compound & system & theory & remark & transition level above valence band of 4H-SiC (+2/+1) [eV] & transition level above valence band of 4H-SiC (+1/0) [eV] \\
\hline
Si vacancy near the interface of nitrided SiO$_{2}$ on the polar faces of 4H-SiC & 5.8 Å into the 4H-SiC from interface 1, the Si face, (0001), of 4H-SiC against nitrided SiO2, at a site bonded to 4 C & HISS & one site in one model; the defect moves or rebonds away from this site; includes a wider rearrangement of the stack; the same calculation in HSE06 missed its lab check & 1.52 & 2.27 \\